Compound, Case, Functional, Remark, Result
Ru(0001) surface with a monolayer of hydrogen adsorbed at fcc hollow sites, "surface Ru atom (bonded to 3 H and 9 Ru, and to N of the adsorbate; 0.2 Å above the adsorbate-free surface's top heavy atom) beside intact adsorbed (3-aminopropyl)triethoxysilane, coverage 0.63 × 10¹⁴ cm⁻²", r2SCAN ΔSCF on r2SCAN+rVV10 geometries, "its lab check passed, but had no case like this; at best metastable, as a reacted form is lower", "Ru 3d5/2 BE (vs. EF, one-point calibration to experiment) 279.99 eV; ΔEB(Ru 3d5/2) relative to the substrate line 0.00 eV; initial-state term of ΔEB(Ru 3d5/2) relative to the substrate line 0.06 eV; final-state term of ΔEB(Ru 3d5/2) relative to the substrate peak -0.06 eV"
"SiO₂(101) (α-cristobalite, single SiOH: 4.9 nm⁻²)", "Ru atom (in HORu; bonded to O, and to O of the surface) of the adsorbed product of the step O-Ru(C5H5)* + H2O + H2O → O-Ru(OH)* + CpH + H2O (earlier: RuCp2 binds at O-H and loses Cp as CpH), coverage 0.61 × 10¹⁴ cm⁻²", r2SCAN ΔSCF on r2SCAN+rVV10 geometries, "its lab check passed, but had no case like this; its calibration, in a metal, may not carry over; the product may have lower forms; less sure, as electrons probably drifted into a level that the hole pulls down; about the mean of a spin-split line; functionals disagree widely; less sure for a transition metal in a compound", "Ru 3d5/2 BE (vs. E_vac of the adsorbate-free surface, one-point calibration to experiment) 288.35 eV"
hydroxylated m-HfO₂(-111) with terminal and bridging OH coverages of 2.3 and 2.3 nm⁻², "Ru atom (in a molecule with no bond to the surface; bonded to 10 C) of intact adsorbed Ru(EtCp)2, coverage 0.76 × 10¹⁴ cm⁻²", r2SCAN ΔSCF on r2SCAN+rVV10 geometries, "its lab check passed, but had no case like this; its calibration, in a metal, may not carry over; less sure for a transition metal in a compound", "Ru 3d5/2 BE (vs. E_vac of the adsorbate-free surface, one-point calibration to experiment) 285.20 eV"
(111) surface of platinum with 25% of its fcc hollows occupied by oxygen in a 2×2 superstructure, "Ru atom (in C9H9O3Ru; bonded to 7 C, and to Pt of the surface) of the adsorbed product of the step Ru(dmbd)(CO)3 → C9H9O3Ru* + H* (Ru(dmbd)(CO)3 dissociates at a C-H bond of one of the diene's methyls; dmbd = 2,3-dimethylbutadiene), coverage 0.94 × 10¹⁴ cm⁻²", PBEsol ΔSCF on r2SCAN+rVV10 geometries, "its lab check passed, but had no case like this; the program warned about the relaxation's electronic state; its calibration, in a metal, may not carry over; the product may have lower forms; less sure for a transition metal in a compound", "Ru 3d5/2 BE (vs. EF, one-point calibration to experiment) 280.41 eV"